Computed values

O vacancy with added N near the amorphous Al$_2$O$_3$/amorphous InGaZn$_4$O$_7$ interface, 0.2 Å into the amorphous Al2O3 from interface 1
functional: HSE06 hybrid DFT
remark: one site in one model; this method missed its lab check
isotropic part of the 14N hyperfine tensor at the atom with the largest spin, charge state +3: 19.4 MHz

amorphous In-Ga-Zn oxide (In:Ga:Zn = 2:1:2), O atom (bonded to 1 In, 1 Ga and 2 Zn; 2.95 Å from the defect) at an O vacancy holding two H (charge 0; as two H on metals; the missing O was bonded to 2 In, 1 Ga and 1 Zn; nearest metals Zn at 1.9 Å, In at 2.2 Å, Ga at 2.3 Å, In at 2.6 Å and Zn at 3.1 Å)
functional: LAK on r²SCAN geometries
remark: such values missed their lab check; a learned potential made the glass; includes a lasting rearrangement of the glass
NQCC C_Q for ¹⁷O: -2.03 MHz

α-aluminium oxide (R$\bar{3}$c, #167), lanthanum incorporated on the aluminum sublattice adjacent to hydrogen in an interstitial position, charge -1, C1 symmetry, local vibrational mode: the 2nd highest of 3
functional: RPBE at r²SCAN's lattice
harmonic frequency calculated in the 80-atom host supercell with one k-point: 1414 cm^-1

bare Ru(0001), reaction Hf(NEtMe)4 → C12H31HfN4* + H* (by C-H scission; Hf(NEtMe)4 = tetrakis(ethylmethylamido)hafnium), 1.01 nm² cell
functional: optB88-vdW//r²SCAN+rVV10
remark: not checked against measurements
reaction energy from the separated reactants to the adsorbed products: -3.49 eV